Computed values

We ran r²SCAN on the (V_Se–Cl_Se) defect complex in 2H-WSe₂ (2H phase, experimental lattice constants, charge state +1, C_3v symmetry) and found that its average distance between the defect Cl atom and 3 neighboring W atoms is 2.428 angstrom and its total spin magnetic moment is 0 Bohr magnetons.